First-principles data

## Pd3InBi2 (No. 63)
r2SCAN meta-GGA results
real permittivity ε′ at 633 nm: -15
imaginary part of the relative permittivity at 633 nm: 14

## Sc4ZrGa5 (P4/mmm)
r2SCAN meta-GGA results
real permittivity ε′ at 633 nm: 5.0
imaginary part of the relative permittivity at 633 nm: 18